Calculated properties

compound & symmetry & method & result \\
\hline
PaOBrCl & #160 & r2SCAN+rVV10 & absolute value of the spin moment μ_S at the Pa site (SOC included) 0.58 μ_B; total spin moment (SOC included) 0.93 μB per formula unit \\
RbK2NpBr6 & #14 & r2SCAN+U & absolute value of the spin moment μ_S at the Np site (SOC included) 3.65 μ_B; total spin moment (SOC included) 3.88 μB per formula unit \\
Cr2Pt9In & P4/mmm & r2SCAN & absolute value of the spin moment μ_S at the Cr site (SOC included) 3.11 μ_B \\
Na2NpSnS4 & P2/m & r2SCAN & absolute value of the spin moment μ_S at the Np site (SOC included) 2.83 μ_B \\
Rb2SrPaTe4 & #10 & r2SCAN+rVV10 & absolute value of the spin moment μ_S at the Pa site (SOC included) 0.97 μ_B \\
Na3Ce3ThS8 & #166 & r2SCAN+rVV10 & absolute value of the spin moment μ_S at the Ce site (SOC included) 0.98 μ_B; total spin moment (SOC included) 0.99 μB per formula unit \\
Na2CePaS4 & #10 & r2SCAN & absolute value of the spin moment μ_S at the Ce site (SOC included) 1.02 μ_B; absolute value of the spin moment μ_S at the Pa site (SOC included) 1.13 μ_B \\
NiAuSe2 & #166 & r2SCAN & absolute value of the spin moment μ_S at the Ni site (SOC included) 0.81 μ_B \\